At the r2SCAN+rVV10//rev-vdW-DF2 level, the reaction AlH(CH3)2* → Al(CH3)2* + H* on Al-terminated RuAl(100) precovered with 1.9 dmbd per nm² (1.61 nm² cell, dmbd: 2,3-dimethylbutadiene) (remark: the same calculation in rev-vdW-DF2 missed its lab check on clean surfaces' barriers; the program warned about an electronic state) shows a reverse activation barrier from the separately adsorbed products of 1.17 eV.
According to r2SCAN+rVV10//rev-vdW-DF2, the decomposition of surface-bound HCHO to surface-bound HCO and H on Rh(111) with 11.9 coadsorbed F atoms per nm² (supercell area of 1.01 nm²) (remark: the same calculation in rev-vdW-DF2 missed its lab check on clean surfaces' barriers; an adsorbed state may be short-lived; the barrier may be too high, as the path starts above the reactants' lowest state; only an estimate, as no saddle converged; the slab's lower magnetic state isn't used) has a reverse activation barrier from the separately adsorbed products of 0.24 eV.
At the rev-vdW-DF2 level, HCOOH* dissociation into HCO* and OH* on Ru(0001) with 2.0 preadsorbed CH2CHCHCH2 per nm² (supercell area of 1.02 nm²) (remark: this method missed its lab check on clean surfaces' barriers; an adsorbed state may be short-lived) shows a reverse activation barrier from the separately adsorbed products of 0.80 eV.
At the rev-vdW-DF2 level, the reaction CH4* → CH3* + H* on Ru/Si-terminated CsCl-type RuSi(110) precovered with 8.2 CH3 per nm² (supercell area of 0.97 nm²) (remark: this method missed its lab check on clean surfaces' barriers; the surface itself rearranges; the layer rearranges into a higher form than its reference, and a lower one may exist; the barrier may be too high, as the path starts above the reactants' lowest state) shows a reverse activation barrier from the separately adsorbed products of 0.44 eV.
According to r2SCAN+rVV10//rev-vdW-DF2, the reaction H2O2* → OOH* + H* on Ir(111) precovered with 2.9 CH2CHCH2 per nm² (1.03 nm² cell) (remark: the same calculation in rev-vdW-DF2 missed its lab check on clean surfaces' barriers; an adsorbed state may be short-lived) has a reverse activation barrier from the separately adsorbed products of 0.78 eV.
At the rev-vdW-DF2 level, the reaction H2* → 2 H* on Mo(110) precovered with 3.6 PF3 per nm² (1.12 nm² cell) (remark: this method missed its lab check on clean surfaces' barriers) shows a reverse activation barrier from the separately adsorbed products of 1.04 eV.
According to RPBE//rev-vdW-DF2, SiH3Cl* → SiH3* + Cl* over Ni/Si-terminated NiSi(111) carrying 1.9 dmap/nm² (1.54 nm² cell, dmap: 1-dimethylamino-2-propoxide) (remark: the layer has a lower arrangement that the search missed; the barrier may be too low, as DFT didn't follow the whole path) has a reverse activation barrier from the separately adsorbed products of 1.19 eV and an energy of the transition state relative to the gas-phase reactant of 0.63 eV.